Calculations on BaCl₆LaLi (space group P3̄1c, no. 163) with r²SCAN+rVV10 yield a shortest Li–Cl distance of 2.59 angstrom, a shortest La–Cl distance of 2.79 angstrom and a shortest Ba–Cl distance of 3.07 angstrom.